DFT results

Within transition-state theory on optB88-vdW//r2SCAN+rVV10, the reaction [C4H10O2Si]H* + MoCl5 → [C4H10O2Si]MoCl4* + HCl at a full inhibitor layer of butyltrihydroxysilane (bound by Si(nBu)(OH)3 + H* → SiC4H11O2* + H2O; 2.8 per nm²), less one molecule per cell, on a-SiO2 (4.1 OH/nm²) (1.45 nm² slab cell, gas phase at 10 Pa) (remark: not checked against measurements; an unconfirmed saddle; one patch of a glass that a learned potential made; the slab has a lower form; with estimated vibrations) is found to have a Arrhenius activation energy of the reaction from the adsorbed state (400 °C) of 1.12 eV, a log10 of the rate constant of the reaction from the adsorbed state in s⁻¹ (400 °C) of 6.2 and a log10 of the reaction probability per collision (400 °C) of -1.2.

The metal atom (of those within 4 Å) whose 1s level changes most at an O vacancy (charge +2) in a-InGaZnO4 obtained at a quenching rate of 3 K ps⁻¹ was studied in r2SCAN ΔSCF (remark: not checked against measurements; a learned potential made the glass; without the cell's charged background, about 0.2 eV higher per unit of positive charge; some sites include a lasting rearrangement of the glass), where its core-level Zn 2p binding-energy shift (relative to its element's mean in the defect-free film, lowest of 11 sites where that is Zn) equals 0.27 eV, its core-level Zn 2p binding-energy shift (relative to its element's mean in the defect-free film, highest of 11 sites where that is Zn) equals 1.18 eV, its core-level Zn 2p binding-energy shift (relative to its element's mean in the defect-free film, mean over the 4 sites where it's bonded to 3 O) equals 1.01 eV and its core-level Zn 2p binding-energy shift (relative to its element's mean in the defect-free film, mean over the 7 sites where it's bonded to 4 O) equals 0.57 eV.

An In_Si-Va_Si pair in diamond cubic Si [Fd-3m] (most favourable atomic arrangement for each defect charge) was studied in DD-r2SCAN, where its lowest principal value of the elastic dipole (positive if it expands the crystal) (charge +1, Fermi level at the valence band top) equals -15.0 eV, its middle principal value of the elastic dipole (positive if it expands the crystal) (charge +1, Fermi level at the valence band top) equals -3.0 eV and its highest principal value of the elastic dipole (positive if it expands the crystal) (charge +1, Fermi level at the valence band top) equals -3.0 eV.

the CH3CO adsorbate on Ir(111) was studied in rev-vdW-DF2, where its net Bader charge on the adsorbate equals -0.19 e, its work function change on adsorption (one adsorbate per 1.03 nm²) equals -0.58 eV and its highest harmonic wavenumber of the adsorbate equals 3039 cm-1.

Within HSE06 ΔSCF on r2SCAN+rVV10 geometries, a Ga atom (bonded to 3 C, and to O of the surface) of intact adsorbed GaEt3 on a-HfO2 (6.7 OH/nm²) (adsorbate coverage of 0.84 per nm²) (remark: its lab check passed, but had no case like this; one small patch, and a learned potential made the glass; its calibration, in a metal, may not carry over) is found to have a core-level Ga 2p3/2 binding energy (from the vacuum level of the adsorbate-free surface, calibrated to one measured line) of 1120.30 eV.

A C atom (bonded to 2 H, N and C; one of 3 alike) of intact adsorbed NEt3 on clean (110) surface of molybdenum (adsorbate coverage of 0.89 per nm²) was studied in r2SCAN+rVV10, where its shortest bond length C-H equals 1.09 Å, its longest bond length C-H equals 1.11 Å, its bond length C-N equals 1.49 Å, its bond length C-C equals 1.52 Å and its height above the adsorbate-free surface's top heavy atom equals 2.9 Å.

A surface O atom (bonded to Ru, and to 2 Si of the adsorbate; 1.1 Å above the adsorbate-free surface's top heavy atom) beside reacted Si2H6 (split into 2 × SiH2 (on O and Ru) and 2 × H (on Ru)) on O-precovered Ru(0001) (0.25 ML, hcp sites, 2×2) (adsorbate coverage of 0.99 per nm²) was studied in r2SCAN on r2SCAN+rVV10 geometries (remark: other products may be lower), where its Bader charge of O (ground state) equals -1.56 e and its Bader charge of O (with the core hole, counting its charge) equals -0.97 e.

One H2 molecule in amorphous Si3N4 network was studied in rev-vdW-DF2 on r2SCAN+rVV10 geometries (remark: not checked against measurements; a learned potential made the glass; for the intact gas, which may also react with the glass), where its solution energy at the lowest site (from the free gas, negative if bound, median over 5 cells) equals 0.08 eV.